Computed values

amorphous In-Zn mixed oxide with a molar In-to-Zn ratio of 1:1, Zn atom (bonded to 4 O; 3.05 Å from the defect) (the lower in coupling of 2 such) at interstitial H (charge +1; as a hydroxyl; nearest metals In at 2.6 Å, In at 2.7 Å, In at 2.8 Å, Zn at 3.0 Å and In at 3.1 Å) by LAK on r2SCAN geometries (remark: such values missed their lab check; a learned potential made the glass) => electric quadrupole interaction constant C_Q(⁶⁷Zn) -28.5 MHz
single Nb adatom at an A step (with a square microfacet) of Ni(111) by RPBE (remark: the same calculation in r2SCAN+rVV10 missed its lab check on metal adatoms; the adatom is metastable, as it's lower once it enters or rearranges the surface) => adsorption energy at the base of the step, with respect to an isolated atom (negative means binding) -6.211 eV
amorphous In-Zn mixed oxide with a molar In-to-Zn ratio of 2:1, O atom (neighbours Zn at 2.08 Å (which has 5 O), In at 2.11 Å (6 O), In at 2.11 Å (5 O), In at 2.50 Å (6 O)), pristine structure from quench run 5 by r2SCAN ΔSCF (remark: not checked against measurements; a learned potential made the glass) => ΔBE(O 1s) relative to the O mean in the defect-free film -0.03 eV
4H-SiC, substitutional chlorine on the carbon site adjacent to a fluorine interstitial, 4H polytype, charge +1, spin 1/2, on the hexagonal site of C, about C1 symmetry, nucleus: Si with 3 C at 1.83 to 1.84 Å, 1 Cl at 2.55 Å and 1 Si at 2.63 Å, with the most spin by HSE06 => spin-up minus spin-down electron count in the atom's Voronoi cell 0.310 electrons, site-projected net spin of s character (PAW sphere) 0.014 electrons, PAW-sphere p spin population of the atom 0.135 electrons, N_d↑ − N_d↓ in the atom's PAW sphere 0.010 electrons
carbon at the Σ5 (310)[001] symmetric tilt grain boundary in bcc tantalum, 1 solute atom per 1.04 nm² by r2SCAN (remark: this method missed its lab check) => E_seg at the most stable segregation site, relative to an interstitial site in bulk Ta (negative if bound) -0.88 eV
ZrSiO₄ (space group I4₁/amd, no. 141), vacancy on the oxygen sublattice adjacent to a vacancy on the oxygen sublattice, charge -1, spin 1/2, about C2 symmetry, nucleus: O with 1 Si at 1.68 Å and 2 Zr at 2.16 to 2.21 Å, 4.41 Å from the atom with the most spin, mean of 2 alike by HSE06 (remark: this charge is never the stable one) => smallest-magnitude principal value of the ¹⁷O hyperfine tensor 2.03 MHz, principal component of A(¹⁷O) with the second-largest magnitude 2.56 MHz, largest-magnitude principal value of the ¹⁷O hyperfine tensor 3.43 MHz, core contribution to the ¹⁷O Fermi contact term -0.18 MHz
initially clean GaAs(110) after adsorption of 13.3 Cl atoms per nm², reaction 1/2 Cl2(g) → Cl(surface), surface area of 1.35 nm² per cell by r2SCAN+rVV10 (remark: this method missed its lab check on metals; a rebuilt layer, which a real surface needn't reach) => mean ΔE_rxn from zero up to this coverage -1.66 eV, mean ΔE_rxn from 11.8 nm⁻² up to this coverage -1.46 eV
surface step Ni(CH₂CHCH₂)₂* → Ni(CH₂CHCH₂)(CH₂CHCH)* + H* on the Ni termination of δ-Ni₂Si(100) (cell axes b < a < c) covered beforehand with 6.7 CH₃ per nm², in-plane cell area 1.05 nm² by optB88-vdW//rev-vdW-DF2 (remark: the same calculation in rev-vdW-DF2 missed its lab check on clean surfaces' barriers; the surface itself rearranges; the layer rearranges into a higher form than its reference, and a lower one may exist; getting through the layer probably has a higher barrier; it binds differently on the clean surface) => transition-state energy relative to that on the clean surface, both referenced to the gas phase 2.30 eV
B adatoms on the stepped Ru(101̄5) surface, most favorable site, 1.0 B atoms nm⁻² by rev-vdW-DF2 => smallest of the three boron vibration frequencies in the rigid-lattice approximation 369 cm^-1, middle of the three vibrational frequencies of B (host atoms fixed) 478 cm^-1, vibrational wavenumber of B in the frozen host (highest of its three modes) 509 cm^-1
In-Ga-Zn oxide (amorphous, 2:2:1 metal atomic ratio), O atom (neighbours Ga at 1.84 Å (which has 4 O), Zn at 1.92 Å (4 O), In at 2.20 Å (6 O)), defect-free quenched configuration #7, spectral broadening 1 eV, measured ZnO peak used as the energy calibration standard by r2SCAN with half a core hole (remark: not checked against measurements; a learned potential made the glass) => O K-edge XANES peak height (absolute cross section, peak 1 of 4) 0.94 Mb, σ_abs at O K-edge peak 2 of 4 0.98 Mb, peak absorption cross section σ_peak at the oxygen K edge (3rd peak out of 4) 0.90 Mb, σ_abs at the 4th of 4 O K-edge maxima 0.60 Mb
intermediate in the gas-phase exchange of ligands between Hf(CH₃O)₄ and AlCl₃ to give Hf(CH₃O)₃Cl and Al(CH₃O)Cl₂, singlet state, after bond formation but before bond cleavage by ωB97M-V//ωB97X-D3(BJ) (remark: not checked against measurements) => ΔH(298 K) relative to separated reactants -197.5 kJ/mol
C-type Sc₂O₃, hafnium–vacancy pair moving on the scandium sublattice, path: the lowest for long-range travel, charge -2 by PBEsol (remark: not checked against measurements) => diffusion barrier 3.02 eV, volume of migration, defined as +∂E_m/∂p -3.9 Å^3, rate of change of the diffusion barrier with equibiaxial tensile strain in the (001) plane, lowest value over orientations -97 meV/%, maximum ∂E_m/∂ε_biax over orientations, (001) plane, tensile strain positive 170 meV/%, smallest signed change in migration barrier per unit tensile strain over all orientations, uniaxial stress along [110] -88 meV/%, max. dE_m/dε over orientations (uniaxial stress ∥ [110], tensile ε > 0) 132 meV/%